alpha′-Ag3In (Pm-3m)
functional: optB88-vdW
remark: doubtful
DOS near E_F (about ±0.2 eV): 0.318 states/eV per atom